Calculated properties

r²SCAN predicts that the (100) surface of CaNiAgGe (P4/nmm) (3.9 Å film) has a density of states N(E) averaged over approximately E_F ± 0.2 eV of 0.643 states/eV per atom.
optPBE-vdW gives the β-SnLi(001) surface (I41/amd) (4.3 Å film) a density of states N(E) averaged over approximately E_F ± 0.2 eV of 0.567 states/eV per atom.
PBEsol+SOC gives Co3Ag2Al (C2/m) a density of states N(E) averaged over approximately E_F ± 0.2 eV of 0.865 states/eV per atom, a maximum spin magnetic moment on a single atom of 1.693 Bohr magnetons and a largest absolute orbital contribution to an atom's magnetic moment of 0.089 Bohr magnetons.
r2SCAN+D3(BJ)-ATM predicts that the GaCuAu4(010) surface (Cmmm) (21.7 Å film) (remark: doubtful) has a density of states N(E) averaged over approximately E_F ± 0.2 eV of 0.246 states/eV per atom.
BLYP predicts that the GaRh2CaSi(100) surface (P4/nmm) (8.2 Å film) has a density of states N(E) averaged over approximately E_F ± 0.2 eV of 0.426 states/eV per atom.
r2SCAN+SOC gives the Pd3PtMg2(100) surface (Cmmm) (4.0 Å film) (remark: doubtful) a density of states N(E) averaged over approximately E_F ± 0.2 eV of 0.653 states/eV per atom.
r2SCAN+SOC gives the AlAu(100) surface (Pnma) (15.5 Å film) a density of states N(E) averaged over approximately E_F ± 0.2 eV of 0.274 states/eV per atom.
LDA gives Sn2VSe6 (P-31m) (remark: doubtful: the cells may differ in a second way, such as a distortion that only some of them made, so their differences needn't come from the stated change) a density of states N(E) averaged over approximately E_F ± 0.2 eV of 0.480 states/eV per atom.
HSEsol predicts that a 2D sheet of TaHf2Se6 (R-3) (4 layers) has a density of states N(E) averaged over approximately E_F ± 0.2 eV of 0.341 states/eV per atom.
LDA gives the (100) surface of LaAg2Zn2 (I4/mmm) (8.5 Å film) (remark: doubtful) a density of states N(E) averaged over approximately E_F ± 0.2 eV of 0.653 states/eV per atom.
r2SCAN+SOC gives InZnAuBa (R3m) a density of states N(E) averaged over approximately E_F ± 0.2 eV of 0.739 states/eV per atom and a mean Fermi velocity ⟨v_F⟩ of 3.730 10⁵ m/s.
r2SCAN+SOC gives the CoTa(110) surface (Cmcm) (12.7 Å film) a density of states N(E) averaged over approximately E_F ± 0.2 eV of 0.988 states/eV per atom.
LDA predicts that the (100) surface of Hf4RuRh3 (I4/mmm) (6.8 Å film) has a density of states N(E) averaged over approximately E_F ± 0.2 eV of 0.741 states/eV per atom.
r²SCAN predicts that the (100) surface of ZrGaSe (P4/nmm) (3.7 Å film) has a density of states N(E) averaged over approximately E_F ± 0.2 eV of 0.463 states/eV per atom.
SOGGA predicts that the Bi2Sn2Ca(10-11) surface (R-3m) (7.7 Å film) (remark: doubtful) has a density of states N(E) averaged over approximately E_F ± 0.2 eV of 0.488 states/eV per atom.
r²SCAN predicts that Mn3Ge2 (R-3m) has a density of states N(E) averaged over approximately E_F ± 0.2 eV of 0.478 states/eV per atom, a spin polarization near E_F of -52.94 % and a maximum spin magnetic moment on a single atom of 2.826 Bohr magnetons.